When LiZn3 [P-3m1] is calculated with r2SCAN, the modulus of rigidity (G) is 41 GPa and the modulus of elasticity in tension is 102 GPa. We ran r2SCAN+rVV10 on CaSb2S4 [C2/m] and found that its modulus of rigidity (G) is 12 GPa and its modulus of elasticity in tension is 31 GPa. When MoOsB4 [Pmma] is calculated with r2SCAN, the modulus of rigidity (G) is 267 GPa and the modulus of elasticity in tension is 629 GPa. We ran r2SCAN on Se2S [C2] and found that its modulus of rigidity (G) is 7 GPa and its modulus of elasticity in tension is 18 GPa. When FeZn [P4/mmm] is calculated with r2SCAN, the modulus of rigidity (G) is 55 GPa and the modulus of elasticity in tension is 147 GPa. We ran r2SCAN on CuAuSiTe3 [Cc] and found that its modulus of rigidity (G) is 24 GPa and its modulus of elasticity in tension is 62 GPa. We ran r2SCAN on Ni3Sb [Pm-3m] and found that its modulus of rigidity (G) is 71 GPa. We ran r2SCAN+rVV10 on Cs6Ta5ReOCl2F32 [P1] and found that its modulus of rigidity (G) is 6 GPa and its modulus of elasticity in tension is 17 GPa. We ran r2SCAN on CaCeP2 [I4_1/amd] and found that its modulus of rigidity (G) is 41 GPa and its modulus of elasticity in tension is 103 GPa. We ran r2SCAN on Cs2NaSbF6 [Fm-3m] and found that its modulus of rigidity (G) is 20 GPa and its modulus of elasticity in tension is 50 GPa. When KBeAs [P6_3/mmc] is calculated with r2SCAN+rVV10, the modulus of rigidity (G) is 35 GPa and the modulus of elasticity in tension is 83 GPa. When ZrRhSn [F-43m] is calculated with r2SCAN, the modulus of rigidity (G) is 35 GPa and the modulus of elasticity in tension is 96 GPa. We ran r2SCAN on NiRuAl2 [P4/mmm] and found that its modulus of rigidity (G) is 128 GPa and its modulus of elasticity in tension is 317 GPa. When KNaTa2Si4O14 [Pc] is calculated with r2SCAN, the modulus of rigidity (G) is 60 GPa and the modulus of elasticity in tension is 147 GPa. We ran r2SCAN on V3N2 [R-3c] and found that its modulus of rigidity (G) is 137 GPa and its modulus of elasticity in tension is 357 GPa. We ran r2SCAN+rVV10 on cesium hexafluorotantalate(V) (CsTaF6) [R-3] and found that its modulus of rigidity (G) is 8 GPa and its modulus of elasticity in tension is 22 GPa. When Cu2InGaS4 [I-42m] is calculated with r2SCAN, the modulus of rigidity (G) is 32 GPa and the modulus of elasticity in tension is 86 GPa. When Hf2ONCl2 [R3m] is calculated with r2SCAN, the modulus of rigidity (G) is 19 GPa and the modulus of elasticity in tension is 50 GPa. We ran r2SCAN+rVV10 on NaCuInAlTe4 [I-4] and found that its modulus of rigidity (G) is 12 GPa and its modulus of elasticity in tension is 33 GPa. When α-LiFeO2-type lithium indium oxide is calculated with r2SCAN, the modulus of rigidity (G) is 61 GPa and the modulus of elasticity in tension is 155 GPa. We ran r2SCAN+rVV10 on LaBiO2Te [Cmcm] and found that its modulus of rigidity (G) is 40 GPa and its modulus of elasticity in tension is 102 GPa. We ran PBEsol on Sc3ZnN [Pm-3m] and found that its modulus of rigidity (G) is 86 GPa and its modulus of elasticity in tension is 205 GPa. We ran r2SCAN on Cs5SnP3 [P2_1/c] and found that its modulus of rigidity (G) is 7 GPa and its modulus of elasticity in tension is 19 GPa. When Li2In3Ge3 [P-3m1] is calculated with PBEsol, the modulus of rigidity (G) is 24 GPa and the modulus of elasticity in tension is 60 GPa. When Ta4C3S2 [R3m] is calculated with r2SCAN, the modulus of rigidity (G) is 63 GPa and the modulus of elasticity in tension is 153 GPa. When MgHf3N [Pm-3m] is calculated with r2SCAN, the modulus of rigidity (G) is 67 GPa and the modulus of elasticity in tension is 174 GPa. When ThZrRu2 [Fm-3m] is calculated with PBEsol, the modulus of rigidity (G) is 26 GPa and the modulus of elasticity in tension is 74 GPa. We ran r2SCAN+U on Nd7Mn9O28 [Pm] and found that its modulus of rigidity (G) is 102 GPa and its modulus of elasticity in tension is 258 GPa. When CuB2P5 [I-42m] is calculated with r2SCAN, the modulus of rigidity (G) is 105 GPa and the modulus of elasticity in tension is 249 GPa. When LiNi4O5 [C2/m] is calculated with r2SCAN, the modulus of rigidity (G) is 96 GPa and the modulus of elasticity in tension is 246 GPa. When Sr2Nd4Y2Bi4O6Te [I4/mmm] is calculated with r2SCAN, the modulus of rigidity (G) is 28 GPa and the modulus of elasticity in tension is 72 GPa. When LuAlMoO6 [Pna2_1] is calculated with r2SCAN+U, the modulus of rigidity (G) is 109 GPa and the modulus of elasticity in tension is 275 GPa.